Simulation summary

| compound | space group | case | functional | remark | result |
|---|---|---|---|---|---|
| orthorhombic As1 K2 Li1 | Cmcm | - | PBEsol | - | bulk modulus K 18 GPa |
| monoclinic F5 Lu1 Mg1 | C2/c | - | r2SCAN | - | E_f -4.14 eV per atom |
| W5Co | Cmmm | -2.25% uniaxial strain along [100], other dimensions held | PBEsol | - | magnetic moment per atom 0.25 Bohr magnetons per atom |
| cubic Co4 Ir1 Ti1 | F4̄3m | - | mBEEF | doubtful | magnetic moment per atom 1.06 Bohr magnetons per atom |
| VO2 | Cmcm | +2.25% biaxial strain in the (001) plane, other dimensions held | PBEsol | - | magnetic moment per atom 0.33 Bohr magnetons per atom |
| tetragonal Co1 Pt1 Y2 | P4/mmm | - | SevenNet-l3i5 (machine-learned potential) | - | lowest zone-center optical phonon frequency (negative if imaginary) 68.14 cm⁻¹ |
| tetragonal ordered Ta₀.₅Nb₀.₅Rh₃ | P4/mmm | - | PET-OMAD-S (machine-learned potential) | without LO-TO splitting | ω_max(Γ) 226 cm⁻¹ |
| trigonal Al3 As4 In3 Sb2 | P3m1 | - | PBEsol | - | median energy of optical transitions 3.375 eV |